crystal, symmetry, method, ΔH_mix relative to RbAgO₂ (Pmmm) and KAgO₂ (Pmmm) [meV atom⁻¹]
KRb2Ag3O6, P2/m, r2SCAN-L, 2.292